DFT results

the dissociation of adsorbed H$_2$O into adsorbed OH and H on O-covered, Si-terminated tetragonal WSi$_2$(112) (14.5 O nm⁻²) (supercell area of 1.24 nm²) was studied in RPBE//rev-vdW-DF2 (remark: the surface itself rearranges; the layer rearranges into a lower form than its reference; the layer rearranges into a higher form than its reference, and a lower one may exist; the layer has a lower arrangement that the search missed; may include a further rebuilding of the surface; only an estimate, as no saddle converged), where its reverse reaction barrier with respect to separately adsorbed products equals 2.52 eV. Within r2SCAN+rVV10//rev-vdW-DF2, IrH(PF$_3$)$_4$* → Ir(PF$_3$)$_4$* + H* on Ir(111) precovered with 5.0 O/nm² (supercell area of 1.61 nm²) (remark: the same calculation in rev-vdW-DF2 missed its lab check on clean surfaces' barriers; a pose with a barely broken bond is lower; an adsorbed state may be short-lived; the saddle is mainly another motion than the bond's breaking) is found to have a reverse reaction barrier with respect to separately adsorbed products of 0.81 eV. the surface reaction HCHO* → CH$_2$* + O* over Mo(110) in the presence of 2.3 adsorbed acac groups per nm² (1.75 nm² cell, acac: acetylacetonate) was studied in rev-vdW-DF2 (remark: this method missed its lab check on clean surfaces' barriers; the layer rearranges into a lower form than its reference; the layer has a lower arrangement that the search missed), where its reverse reaction barrier with respect to separately adsorbed products equals 2.18 eV. the reaction HI* → H* + I* on Ru(0001) precovered with 2.5 acac per nm² (1.59 nm² cell, acac: acetylacetonate) was studied in rev-vdW-DF2 (remark: this method missed its lab check on clean surfaces' barriers; the layer rearranges into a higher form than its reference, and a lower one may exist; a lower path, on which other bonds change too, may exist; the saddle is mainly another motion than the bond's breaking), where its reverse reaction barrier with respect to separately adsorbed products equals 2.88 eV. the reaction RhCp(CO)2* → Rh(cyclo[CCHCHCHCH])(CO)2* + H* on Rh(111) precovered with 5.7 CO per nm² (1.57 nm² cell) was studied in RPBE//rev-vdW-DF2 (remark: a ligand is bound by another atom than usual; an adsorbate's ring lies on the surface, and has nearly left its metal; the barrier may be too high, as the path starts above the reactants' lowest state), where its reverse reaction barrier with respect to separately adsorbed products equals 1.15 eV. Within rev-vdW-DF2, the reaction Si$_2$H$_6$* → SiH$_3$SiH$_2$* + H* on Ru/Si-terminated CsCl-type RuSi(110) precovered with 14.4 Si per nm² (supercell area of 0.97 nm²) (remark: this method missed its lab check on clean surfaces' barriers; the surface itself rearranges) is found to have a reverse reaction barrier with respect to separately adsorbed products of 1.13 eV. the reaction SiH* → H* + Si* on Si-terminated Mo3Si(110) precovered with 14.8 Si per nm² (supercell area of 1.35 nm²) was studied in optB88-vdW//rev-vdW-DF2 (remark: the same calculation in rev-vdW-DF2 missed its lab check on clean surfaces' barriers; the surface itself rearranges; the layer has a lower arrangement that the search missed), where its reverse reaction barrier with respect to separately adsorbed products equals 1.08 eV.